Within B3LYP-D4/C-PCM, the third transition state in the aqueous cleavage of the V-O bond of VO(OH)2-OVO(OH)2 (a cluster model of V2O5) by HF (3 further explicit waters, etchant at 1 mol/L, a path on which the metal first binds the new group; at this point: V-O breaks) is found to have a V-O distance (bond to the leaving group) of 2.563 Å and a magnitude of the imaginary frequency of 70 cm-1.
Within r2SCAN on HSE06 geometries, the Al<sub>Ge</sub>–Al<sub>Ge</sub> complex in rutile GeO<sub>2</sub> (space group P4<sub>2</sub>/mnm, #136) (charge 0, spin 1, about Cs symmetry, nucleus: Al with 6 O at 1.85 to 2.02 Å, part of the defect, 2.02 Å from the atom with the most spin) (remark: the isotropic part lacks core polarization) is found to have an isotropic ²⁷Al hyperfine coupling a of -7.32 MHz and an axial ²⁷Al hyperfine coupling b (A∥ = a + 2b) of 0.37 MHz.
chd* → cyclo[CH<sub>2</sub>CHCHCHCHCH]* + H* on the (111) facet of Rh precovered with 7.9 CO per square nanometre (1.01 nm² cell, chd: 1,3-cyclohexadiene) was studied in RPBE//rev-vdW-DF2 (remark: any barrier to entering the layer is left out), where its energy of the transition state relative to the gas-phase reactant equals 1.31 eV.
Within HSE, N interstitial defect near the interface between SiO<sub>2</sub> and the underlying Si<sub>3</sub>N<sub>4</sub> (1.7 Å deep in the amorphous SiO<sub>2</sub> measured from interface #1, number of Si bonds 3 for charge +1 e and 2 for charge -3 e) (remark: one site in one model; the defect moves or rebonds away from this site; this method missed its lab check) is found to have an isotropic O-17 hyperfine coupling of the atom with the most spin (charge state 0) of -46.7 MHz.
Within transition-state theory on r2SCAN+rVV10 with PBEsol's prefactor, a single Pd adatom at a close-packed step on vicinal V(110) (remark: this method missed its lab check on barriers) is found to have a rate per path of hopping along the step's foot (25 °C) of 1e+06 s⁻¹, a rate per path of hopping along the step's foot (100 °C) of 1.9e+07 s⁻¹, a rate per path of hopping along the step's foot (250 °C) of 5.2e+08 s⁻¹ and a rate per path of hopping along the step's foot (400 °C) of 3.3e+09 s⁻¹.
Within HSE06 + one-dimensional multiphonon theory, the point defect Tc<sub>In</sub> in bixbyite In<sub>2</sub>O<sub>3</sub> (space group Ia-3, #206) (In site surrounded by 6 O atoms averaging 2.18 Å away, m<sub>tot</sub>(q = +2) = 2 μB, m<sub>tot</sub>(q = +1) = 3 μB, q = +2 not in its ground-state configuration) (remark: other routes probably dominate; depends on where the coupling is taken; such values missed their lab check badly, and real capture can be far faster) is found to have a direct multiphonon capture cross-section at 300 K (electron capture at charge +2) of 2.3e-17 cm², a direct multiphonon capture cross-section at 150 K (electron capture at charge +2) of 2.2e-17 cm², a direct multiphonon capture cross-section at 450 K (electron capture at charge +2) of 3.1e-17 cm², a direct multiphonon capture coefficient at 300 K (electron capture at charge +2) of 5.7e-10 cm³/s and an activation energy of the capture cross-section near 300 K (electron capture at charge +2) of 0.02 eV.
Within HSE06 on r2SCAN geometries, an In atom (bonded to 6 O; 3.91 Å from the defect) at an O vacancy (charge 0; the missing O was bonded to 3 In and 1 Ga; nearest metals In at 1.5 Å, In at 2.4 Å, Ga at 2.5 Å, In at 2.6 Å and In at 2.8 Å) in a-InGaO (In:Ga = 3:1) (remark: such values missed their lab check, which had only other elements; a learned potential made the glass; it may ionize in a larger cell; includes a lasting rearrangement of the glass; the sign means little, as η is near 1) is found to have a quadrupole coupling C_Q of ¹¹⁵In of -172 MHz.
Within HSE06 on r2SCAN geometries, a Ga atom (bonded to 4 O; to 5 O without the defect; 3.33 Å from the defect) at interstitial H (charge -1; as a hydroxyl; nearest metals Ga at 2.4 Å, Zn at 2.5 Å, Zn at 3.1 Å, Ga at 3.1 Å and Zn at 3.2 Å) in amorphous Ga-Zn oxide (Ga:Zn = 2:1) (remark: such values missed their lab check; a learned potential made the glass; it may ionize in a larger cell; metals trap two of the electrons; the sign means little, as η is near 1) is found to have a quadrupole coupling C_Q of ⁷¹Ga of 5.4 MHz.
Within harmonic transition-state theory on RPBE//rev-vdW-DF2, the reaction SiH2Cl2* → SiH2Cl* + Cl* on Si-terminated IrSi(011) (axes b < a < c) precovered with 8.9 Cl per nm² (cell cross-section 1.57 nm^2) (remark: the layer rearranges into a higher form than its reference, and a lower one may exist) is found to have a log10 of the backward rate constant in s⁻¹ (300 °C, per site at unit coverages) of 9.2 and a log10 of the reaction probability per collision from the gas (300 °C, if the layer doesn't block it) of -25.1.
the initial intermediate in aqueous-phase Si–O bond breaking by HF<sub>2</sub>⁻ in the Si(OH)<sub>2</sub>F–OSiH<sub>3</sub> cluster model of SiO<sub>2</sub> (6 further explicit waters, etchant at 1 mol/L, associative path; at this point: adduct) was studied in B3LYP-D4/C-PCM, where its Si-O distance (bond to the leaving group) equals 1.662 Å.
An ordered monolayer of the carboxylic acid C5H10O2 (R-COOH → RCOO* + H*, R = butyl, H* on a surface anion) on bare rutile TiO2(110) (3.49 molecules per nm², 2 per cell) was studied in r2SCAN+rVV10 on rev-vdW-DF2 geometries (remark: not checked against measurements; sensitive to the slab's thickness; protons moved, so the layer isn't quite the equation's product), where its reaction energy per molecule (from the uncoated surface and the gas, negative if favourable) equals -2.09 eV.
Within TASK on r2SCAN geometries, chlorine-doped TiO<sub>2</sub> in the anatase (I41/amd) structure (Cl on 3.12% of O sites, 1.8×10²¹ Cl atoms per cm³) (neutral dopant superlattice, lattice fixed at the undoped r2SCAN value, C<sub>s</sub> site, without SOC) (remark: not checked against measurements) is found to have a shift of the valence band edge on doping (aligned at the host's cores) of -0.100 eV, a spectral weight kept by the valence band edge of 79 %, a share of the valence band edge on Cl of 2.4 %, a shift of the conduction band edge on doping (aligned at the host's cores) of 0.117 eV, a spectral weight kept by the conduction band edge of 88 % and a share of the conduction band edge on Cl of 0.1 %.
Within RPBE on rescaled r2SCAN geometries, a free-standing (100) slab, 1.28 nm thick, of orthorhombic nickel silicide (NiSi) (space group Pnma, #62) (20 atomic layers, Si termination top and bottom, bulk-truncated d<sub>12</sub>(Si–Ni) = 0.87 Å, ordered N adatoms (5.4 nm⁻²) on the top face only, 300 K, I ∥ [001]) (remark: not checked against measurements; partly reconstructed from the ideal cut; functionals differ widely on its moments) is found to have a ballistic conductance per width (Fermi level shifted by -0.2 eV) of 3.95 G₀/nm, a ballistic conductance per width (Fermi level shifted by -0.1 eV) of 4.58 G₀/nm, a ballistic conductance per width (Fermi level shifted by +0.1 eV) of 5.54 G₀/nm and a ballistic conductance per width (Fermi level shifted by +0.2 eV) of 5.47 G₀/nm.
Within r2SCAN ΔSCF on r2SCAN+rVV10 geometries, a C atom (in C2H6Ga; bonded to 3 H and Ga) of reacted GaMe3 (split into C2H6Ga (on Al and F) and CH3 (on Al)) on F-covered AlN(0001) (3 F per 4 topmost Al) (coverage 1.00 × 10¹⁴ cm⁻²) (remark: its lab check passed, but had no case like this; the slab has an unscreened polarization field; the slab's own field lowers the top's lines by roughly 0.55 eV against the substrate's; other products may be lower) is found to have a core-level C 1s binding energy (from the vacuum level of the adsorbate-free surface, calibrated to one measured line) of 289.92 eV.
Within HSE, the point defect Zn<sub>Y</sub> in bixbyite Y<sub>2</sub>O<sub>3</sub> (charge +1, spin 1, on the Y site with 6 O at a mean 2.28 Å, about C2 symmetry, nucleus: Y with 6 O at 2.24 to 2.33 Å, 2.26 Å from the atom with the most spin, mean of 2 alike) (remark: a lower, rearranged state exists; the isotropic part lacks core polarization) is found to have an isotropic ⁸⁹Y hyperfine coupling a of 4.17 MHz and an axial ⁸⁹Y hyperfine coupling b (A∥ = a + 2b) of 0.08 MHz.
Within r²SCAN, the point defect Pd<sub>Mo</sub> in cubic Mo-Al compound Mo<sub>3</sub>Al (space group Pm-3n, #223) is found to have a Bader charge of Pd of -1.25 e, a magnetic moment of Pd of 0 μB, a relaxation volume of 0.8 Å³, a shortest Pd-Mo distance of 2.56 Å and a shortest Pd-Al distance of 2.73 Å.
An In atom (with a share of the trapped electrons; neighbours O at 2.09, 2.20, 2.20 and 2.46 Å; nearest metal In at 3.13 Å; 1.71 Å from the defect) at an O vacancy (charge 0; the missing O was bonded to 3 In and 1 Zn; nearest metals In at 1.7 Å, In at 2.2 Å, Zn at 2.3 Å, In at 2.7 Å and Zn at 3.4 Å) in amorphous In-Zn oxide (In:Zn = 2:1) was studied in LAK ΔSCF on r2SCAN geometries (remark: not checked against measurements; a learned potential made the glass; it may ionize in a larger cell), where its core-level In 3d binding-energy shift (relative to its element's mean in the defect-free film) equals -0.71 eV.
Within r²SCAN, Mo-site Al at the symmetric tilt grain boundary with (114) boundary plane and [1-10] tilt axis in C11b MoSi<sub>2</sub> (one impurity atom per 0.81 nm²) (remark: not checked against measurements) is found to have a segregation energy from a substitutional site in bulk MoSi2 (negative if bound) (most stable site) of -1.44 eV.
Within harmonic transition-state theory on RPBE//rev-vdW-DF2, the reaction CCHCHCHCC* → CCHCHCHC* + C* on Pt(111) is found to have a log10 of the forward rate constant in s⁻¹ (200 °C) of -0.2, a log10 of the forward rate constant in s⁻¹ (300 °C) of 2.1, a log10 of the forward rate constant in s⁻¹ (400 °C) of 3.7 and a log10 of the backward rate constant in s⁻¹ (300 °C, per site at unit coverages) of -0.2.
An H atom (neighbours In at 1.85 Å (which has 5 O), In at 1.89 Å (5 O); nearest O at 2.43 and 2.45 Å) at interstitial H (charge -1; as H on metal; nearest metals In at 1.9 Å, In at 1.9 Å, Zn at 2.3 Å, In at 2.7 Å and Ga at 3.3 Å) in amorphous phase of In-Ga-Zn-O with 3:2:1 cation stoichiometry was studied in HSE06 on r2SCAN geometries (remark: such values missed their lab check, which had only other elements; a learned potential made the glass; usually not the lowest form at this charge), where its quadrupole coupling C_Q of ²H equals 0.049 MHz and its field-gradient asymmetry η equals 0.67.
Within r²SCAN, a free-standing 0.42 nm thick (110) film of AuAl2 (space group Fm-3m) (2 atomic layers) (remark: this method missed its lab check on elements' work functions) is found to have a work function of 4.53 eV.
Within transition-state theory on RPBE//r2SCAN+rVV10, the reaction AsH2C(CH3)3(g) → AsHC(CH3)3* + H* (dissociative adsorption; AsHC(CH3)3 goes to the Ge atom and H to the Sn atom) at the two atoms of one dimer (bare Ge and bare Sn) on otherwise H-covered Ge(001)-2×1 (2.56 nm² cell) (remark: r2SCAN+rVV10 missed its lab check on barriers) is found to have a log10 of the rate constant of crossing the barrier in s⁻¹ (from the adsorbed state, 300 °C) of 6.5, a log10 of the rate constant of crossing the barrier in s⁻¹ (from the adsorbed state, 400 °C) of 7.4 and a log10 of the rate constant of crossing the barrier in s⁻¹ (from the adsorbed state, 500 °C) of 8.1.
the acid dissociation [Au(NO<sub>3</sub>)(H<sub>2</sub>O)] ⇌ [Au(NO<sub>3</sub>)(OH)]⁻ + H⁺ in water (ligand, in any protonation state: nitrate) was studied in LC-ωPBE-D3(BJ)/SMD//B3LYP-D4 with no outer waters and a literature proton hydration energy (remark: the same calculation in ωB97M-V/SMD missed its lab check; the method's mean absolute error on like measurements is 4.1 log units), where its pKa at 25 °C equals 5.6.
Within r2SCAN with semicore states, a Ga atom (bonded to 4 O at 1.83 to 1.92 Å) (the lower in coupling of 2 such) in a-GaZnO (Ga:Zn = 1:1) (quenched structure 5, no defects) (remark: such values missed their lab check; a learned potential made the glass) is found to have a quadrupole coupling C_Q of ⁷¹Ga of 14.4 MHz.
a near-interface O vacancy with added NH, for a-HfO<sub>2</sub> on a-SiO<sub>2</sub> (in the amorphous HfO<sub>2</sub>, 0.3 Å away from interface 1) was studied in HISS (remark: one site in one model; not checked against measurements), where its binding energy (positive if bound) relative to a free NH radical (charge +1 before and after) equals 4.77 eV and its binding energy (positive if bound) relative to a free NH radical (charge 0 before and after) equals 6.20 eV.
The point defect Mn<sub>Ga</sub> in corundum-type Ga<sub>2</sub>O<sub>3</sub> (q = +1, S = 3/2, without phonon–carrier scattering, n<sub>def</sub> = 1×10²⁰ cm⁻³) was studied in PBEsol (partly with r2SCAN force constants) + T-matrix and Boltzmann transport (remark: the same calculation in r2SCAN missed its lab check on dopants that give free carriers; the defect's scattering is probably a little low; leaves out scattering by the defect's spin or reorientation), where its mean phonon-defect scattering rate (1.5 THz) equals 0.34 ns⁻¹, its mean phonon-defect scattering rate (2 THz) equals 1.3 ns⁻¹, its mean phonon-defect scattering rate (3 THz) equals 13 ns⁻¹, its mean phonon-defect scattering rate (4 THz) equals 36 ns⁻¹, its mean phonon-defect scattering rate (6 THz) equals 35 ns⁻¹ and its mean phonon-defect scattering rate (8 THz) equals 63 ns⁻¹.
[Co(H<sub>2</sub>PO<sub>4</sub>)<sub>3</sub>(H<sub>2</sub>O)<sub>3</sub>]⁻ in aqueous solution (octahedral, quartet, ligand bound by 3 phosphoryl O, protonated at phosphoryl O ×6; ligand, in any protonation state: phosphate) was studied in ωB97M-V/SMD//B3LYP-D4 with 12 explicit outer waters, where its total intrinsic atomic orbital charge on the outer waters equals 0.03 e.
gaseous BeBr (name: beryllium monobromide) was studied in binary-encounter-Bethe (BEB) theory on G0W0 levels//ωB97X-D3(BJ) (remark: not checked against measurements), where its electron-impact ionization rate coefficient (Maxwellian electrons, kT = 2 eV) equals 3.3e-16 m³/s, its electron-impact ionization rate coefficient (Maxwellian electrons, kT = 3 eV) equals 2.3e-15 m³/s, its electron-impact ionization rate coefficient (Maxwellian electrons, kT = 5 eV) equals 1.3e-14 m³/s and its electron-impact ionization rate coefficient (Maxwellian electrons, kT = 10 eV) equals 5.8e-14 m³/s.
Within transition-state theory with Eckart tunneling on PW6B95-D3(BJ)//ωB97X-D3(BJ), the gas-phase reaction Hf(MeCp)2(CH3)2 + SiH(NH2)3 → HfH(MeCp)(CH3)2 + Si(NH2)3(cyclo[C(CH3)CHCHCHCH]) (second reactant: a molecular model of a hydride on nitride; surface modeled: silicon nitride) (remark: not checked against measurements; another of the model's groups binds in the highest saddle, which may lie too low) is found to have a log10 of the rate constant in cm³ molecule⁻¹ s⁻¹ (100 °C, high-pressure limit) of -38.7, a log10 of the rate constant in cm³ molecule⁻¹ s⁻¹ (200 °C, high-pressure limit) of -34.2, a log10 of the rate constant in cm³ molecule⁻¹ s⁻¹ (300 °C, high-pressure limit) of -31.2 and a log10 of the rate constant in cm³ molecule⁻¹ s⁻¹ (400 °C, high-pressure limit) of -29.1.
gaseous Ga(OAc)2 (name: bis(acetato)gallium) was studied in G0W0@ωB97X-D3(BJ)//ωB97X-D3(BJ) (remark: not checked against measurements), where its binding energy of occupied level 7 (counted from the highest, with levels of like energy grouped) equals 13.6 eV, its binding energy of occupied level 8 (counted from the highest, with levels of like energy grouped) equals 14.1 eV, its binding energy of occupied level 9 (counted from the highest, with levels of like energy grouped) equals 14.7 eV, its binding energy of occupied level 10 (counted from the highest, with levels of like energy grouped) equals 14.8 eV, its binding energy of occupied level 11 (counted from the highest, with levels of like energy grouped) equals 16.2 eV and its binding energy of occupied level 12 (counted from the highest, with levels of like energy grouped) equals 16.4 eV.
Within G0W0@ωB97X-D3(BJ)//ωB97X-D3(BJ), gaseous Ni(dmamp) (name: (1-dimethylamino-2-methyl-2-propoxo)nickel) (remark: not checked against measurements) is found to have a binding energy of occupied level 7 (counted from the highest, with levels of like energy grouped) of 7.9 eV, a binding energy of occupied level 8 (counted from the highest, with levels of like energy grouped) of 8.1 eV, a binding energy of occupied level 9 (counted from the highest, with levels of like energy grouped) of 8.4 eV, a binding energy of occupied level 10 (counted from the highest, with levels of like energy grouped) of 8.7 eV, a binding energy of occupied level 11 (counted from the highest, with levels of like energy grouped) of 8.8 eV and a binding energy of occupied level 12 (counted from the highest, with levels of like energy grouped) of 9.0 eV.
The F<sub>i</sub>–Si<sub>C</sub> complex in 4H-SiC (C(k) site, total magnetization 0 μ_B (q = +3) and 1 μ_B (q = +2)) was studied in HISS (remark: one charge is never the lowest (negative U); from an extrapolated curve; such values missed their lab check), where its relaxation energy (charge +2, from the geometry of charge +3) equals 1.63 eV and its Huang Rhys factor (charge +2, from the geometry of charge +3) equals 38.